Within LDA on r2SCAN+rVV10 geometries, a shorted capacitor of polar (Pca21) Hf0.5Zr0.5O2 (001) on Ti-ended TiN(111) and under Au(111) (8 cation planes thick, ordered alloy, rock-salt TiN and fcc Au strained to fit the film, abrupt single-domain model, polarization counted from cubic fluorite, polarized toward the top interface) (remark: the same calculation in HSE06 missed its lab check; an electrode reconstructed) is found to have an n-type SBH (polarization away from the interface) of 1.03 eV, an n-type Schottky barrier with polarisation pointing towards the interface of 3.06 eV, a hole injection barrier at the electrode from which the polarization points away of 3.05 eV and an E_F − E_V at the interface that the polarisation points towards of 1.03 eV.
Within r2SCAN+rVV10, a wurtzite Al0.67Sc0.33N(0001) film sandwiched between two Mo(110) electrodes under short-circuit boundary conditions (8 cation planes thick, ordered alloy with zigzag chains of the rarer cation, bcc Mo strained to fit the film, single domain, with Y in place of all the outermost cations at its top interface, polarized away from the top interface) (remark: the same calculation in HSE06 missed its lab check; carriers spilled into the film in r2SCAN+rVV10, so barriers and fields reflect a pinned band edge, not the interface) is found to have an n-type SBH (polarization away from the interface) of -0.44 eV, an n-type Schottky barrier with polarisation pointing towards the interface of 1.59 eV, a hole injection barrier at the electrode from which the polarization points away of 3.83 eV and an E_F − E_V at the interface that the polarisation points towards of 1.81 eV.